Compound, System, Functional, Remark, "ΔE_seg,FS from interstitial bulk Ru, minimum-energy site on either fracture surface, negative if bound [eV]"
O at the (11-22)[1-100] symmetric tilt grain boundary of hcp Ru, one solute atom per 0.95 nm², r²SCAN, not checked against measurements; the host has moments that may be an artifact, -4.28